Computed values

| compound | space group | case | method | remark | a_iso(²⁷Al) [MHz] | ²⁷Al anisotropic hyperfine constant b (A∥ = a + 2b) [MHz] |
|---|---|---|---|---|---|---|
| α-Al2O3 | R-3c | N on O's site next to interstitial Cu, charge +2, spin 1, about C1 symmetry, nucleus: Al with 5 O at 1.83 to 1.99 Å and 1 N at 2.03 Å, 3.65 Å from the atom with the most spin | DD-PBE0 on HSE06 geometries | the isotropic part lacks core polarization | 5.14 | 1.72 |
| wurtzite AlN | - | S atom occupying a N lattice site next to a Ge atom occupying an Al lattice site (S_N–Ge_Al), charge -1, spin 1/2, about Cs symmetry, nucleus: Al with 4 N at 1.86 to 1.91 Å, 3.18 Å from the atom with the most spin, mean of 2 alike | HSE06 | the isotropic part lacks core polarization | 8.29 | 0.49 |